Computed values

the breaking of the Si-O bond in a cluster model of SiO2, Si(OH)3-OSi(OH)3, on reaction with OH⁻ in the aqueous phase (with 6 extra explicit water molecules and 1 M etchant, via an associative route) was studied in LC-ωPBE-D3(BJ)/SMD//B3LYP-D4 (remark: this method missed its lab check; the change with temperature is unreliable), where its log10(k_Eyring/s⁻¹) per bond at 80 °C with 1 mol/L etchant equals 3.7.

Within DD-PBE0, interstitial F in non-crystalline In-Zn oxide of metal ratio In:Zn = 1:3 (site occupied as fluoride at defect charge -1, F sitting 2.04 and 2.36 Å from two Zn cations and 2.31 Å from one In, electron chemical potential at the CBM, ½F2 reference state) (remark: a learned potential made the glass; not checked against measurements; one site in one model) is found to have an E_form, charge state -1 of -3.21 eV.

Within PBEsol ΔSCF on r2SCAN+rVV10 geometries, an S atom (bonded to 3 Ru of the surface) of reacted COS (split into CO (on Ru) and S (on Ru)) on 0.25 ML O(hcp)/Ru(0001)-(2×2) (adsorbed at a surface density of 0.99 × 10¹⁴ per cm²) (remark: its lab check passed, but had no case like this; other products may be lower) is found to have a BE(S 2p3/2) relative to the Fermi edge with single-line experimental calibration of 161.62 eV.

Within PBEsol ΔSCF on r2SCAN+rVV10 geometries, an Al atom (bonded to O and 2 C, and to O of the surface) of intact adsorbed AlMe2(OiPr) on (110) surface of molybdenum with a 2×1 superstructure of oxygen in threefold hollows at half-monolayer coverage (adsorbed at a surface density of 0.89 × 10¹⁴ per cm²) (remark: its lab check passed, but had no case like this; its calibration, in a metal, may not carry over; at best metastable, as a reacted form is lower) is found to have a BE(Al 2p3/2) relative to the Fermi edge with single-line experimental calibration of 73.09 eV.

gaseous SiH2(NEt2)2 (name: bis(diethylamino)silane (BDEAS)) was studied in ωB97M-V//ωB97X-D3(BJ), where its cation energy change on optimisation from the neutral molecule's geometry equals -0.43 eV.

Within PBEsol on rescaled r2SCAN geometries, an additional O atom in a-Ta4N (in one cell, at the highest saddle of the easiest endless path, with nearby atoms Ta 2.02, Ta 2.05, Ta 2.08, Ta 2.09 Å away, without zero-point energy) (remark: not checked against measurements; a most stable site has a host atom moved to another place, and a lower one may have been missed; for H in metallic glasses such barriers are mostly above the measured ones; a learned potential made the glass) is found to have an Ea for diffusion of 1.61 eV.

Within r2SCAN meta-GGA, a Zn atom (bonded to 5 O at 1.97 to 2.27 Å) in InGaZnO4 (amorphous, low density, 5.24 g/cm³) (defect-free, melt-quenched sample 2) (remark: such values missed their lab check; a learned potential made the glass) is found to have a ⁶⁷Zn NQCC (C_Q) of 34.4 MHz and an asymmetry ηQ of the quadrupole coupling tensor of 0.43.

Within DFT (PBEsol), C/Ta(110) (single adatom) (remark: the same calculation in r2SCAN+rVV10 missed its lab check on barriers; the saddle lies beneath the surface) is found to have a lowest-barrier direction's hop activation energy of 1.663 eV.

An ordered monolayer of the thiol C8H18S (R-SH → RS* + H*, R = octyl, H* on a surface anion) on adsorbate-free α-Al2O3(0001) (surface density 3.41 molecules per nm², 2 in each cell) was studied in rev-vdW-DF2 (remark: not checked against measurements), where its reaction energy per molecule relative to the uncoated surface and gas-phase molecules (negative = favorable) equals -2.00 eV and its areal reaction energy ΔE/A (uncoated surface and gas as reference, ΔE < 0 favorable) equals -6.8 eV/nm².

The reaction O-MoCl4* + MeOH → O-MoCl3(OMe)* + HCl (co-reactant's ligand exchange; following O-H* + MoCl5 → O-MoCl4* + HCl; the grafted Mo is bonded to one O of the surface) on α-cristobalite SiO2(101) surface with a single-silanol density of 4.9 nm⁻² (lateral cell area of 1.63 nm²) was studied in transition-state theory on HSE06-D3(BJ)//r2SCAN+rVV10 with a CCSD(T) cluster correction (remark: r2SCAN+rVV10 missed its lab check on barriers; the products lie above the transition state; the saddle may be that of another motion), where its log10(k/s⁻¹) from the adsorbed state at 400 °C equals 6.8.

Within scalar-relativistic CCSD(T), an isolated pair of neutral As and Xe atoms (lowest electronic state found, relative to the separate atoms) (remark: not checked against measurements) is found to have a two-body interaction energy at 1.4 Å separation of 47.86 eV, a two-body interaction energy at 1.5 Å separation of 33.34 eV, a two-body interaction energy at 1.6 Å separation of 23.22 eV, a two-body interaction energy at 1.8 Å separation of 11.36 eV, a two-body interaction energy at 2 Å separation of 5.767 eV and a two-body interaction energy at 2.2 Å separation of 3.210 eV.

non-polar orthorhombic (Pbcn) HfO2 with Se on 6.25% of the anion sites (stress-free, Hf32O60Se4 cell) was studied in HSE06 on r2SCAN+rVV10 geometries (remark: not checked against measurements), where its highest occupied energy level vs. that of the polar Pca2_1 polymorph, aligned on the anions equals -0.81 eV and its conduction-band offset relative to the polar Pca21 phase (anion-aligned) equals -0.07 eV.